First-principles data

1. BaGaGeH (P3m1), +3% biaxial strain in the (11-20) plane: r2SCAN (remark: without LO-TO splitting) highest zone-center phonon 1137 cm⁻¹
2. rock-salt SrSe: PBE+D3(BJ) (remark: without LO-TO splitting) highest zone-center phonon 138 cm⁻¹; vs experimental value: zone-centre TO phonon 141 cm⁻¹
3. FeCo<sub>2</sub>Ni<sub>4</sub>Zn (Pmm2, #25): MACE-MPA-0 (machine-learned potential) (remark: without LO-TO splitting) highest zone-center phonon 259 cm⁻¹
4. Al<sub>3</sub>Ga<sub>2</sub>PAs<sub>4</sub> (R3m, #160): PET-OMat-S (machine-learned potential) (remark: without LO-TO splitting) highest zone-center phonon 422 cm⁻¹
5. GeSi<sub>7</sub> (Pm, #6), +1.5% shear, axes [010] and [100]: Tersoff (force field) (remark: without LO-TO splitting) highest zone-center phonon 531 cm⁻¹
6. HfRuN<sub>2</sub> (P-6m2, #187): SevenNet-0 (machine-learned potential) (remark: without LO-TO splitting) highest zone-center phonon 588 cm⁻¹
7. delafossite CuRhO2 (R-3m), +3% biaxial strain in the (0001) plane, other dimensions held: PBEsol (remark: without LO-TO splitting) highest zone-center phonon 646 cm⁻¹
8. TiSe<sub>2</sub>, two-dimensional structure: PET-OMat-S (machine-learned potential) (remark: without LO-TO splitting) highest zone-center phonon 300 cm⁻¹
9. tetragonal CeRu2Si2 (I4/mmm), (001) in-plane biaxial strain of -1.5%, no out-of-plane cell relaxation: PBEsol (remark: without LO-TO splitting) highest zone-center phonon 412 cm⁻¹
10. TaSe<sub>2</sub>, two-dimensional structure: PBE (remark: without LO-TO splitting) highest zone-center phonon 252 cm⁻¹
11. SnBiSbTe4 (R3m): LDA (remark: without LO-TO splitting) highest zone-center phonon 160 cm⁻¹
12. Pb2SSe (Amm2): LDA (remark: without LO-TO splitting) highest zone-center phonon 215 cm⁻¹